Pt2NiCuO6 in Cmmm by r2SCAN+U => NN Ni–O separation 1.83 Å, NN Pt–O separation 2.00 Å, NN Cu–O separation 2.08 Å
HgLiI3 in Cmc21 by r2SCAN+rVV10 => Hg 5d PDOS per atom integrated over occupied states 10, occupied Hg 5d band center relative to the valence band maximum -6.13 eV, I 5p PDOS per atom integrated over occupied states 5.5, occupied I 5p band center relative to the valence band maximum -1.44 eV